First-principles data

1. wet-chemical Si-Si bond oxidation by aqueous peracetic acid in a Si(SiH3)(OH)F-SiH3 cluster representing silicon, stepwise oxidation mechanism, 3 additional explicit waters, etchant concentration 1 mol/L: LC-ωPBE-D3(BJ)/SMD//B3LYP-D4 (remark: this method missed its lab check) Gibbs free energy of the reactant complex relative to the separated reactants at 25 °C 16.1 kJ mol⁻¹, activation free energy ΔG‡ from the isolated reactants to TS1 at 25 °C (H transfer with formation of the Si-O bond) 45.7 kJ mol⁻¹, relative Gibbs energy of the intermediate adduct (25 °C, separated reactants taken as zero) 46.4 kJ mol⁻¹, ΔG(TS2) vs. separated reactants (Si–O forming, Si–Si and O–O breaking, 25 °C) 77.3 kJ mol⁻¹, Gibbs free energy of the product complex relative to the separated reactants at 25 °C -527.1 kJ mol⁻¹